First-principles data

compound & symmetry & case & theory & result \\
\hline
Mg3Cd2HgSe6 & P3m1 & at 4 GPa & LDA & reciprocal of the direction-averaged inverse hole effective mass 0.306 mₑ \\
NbTaMn2O8 & P2 & - & SevenNet-0 (machine-learned potential) & bulk modulus K 147 GPa \\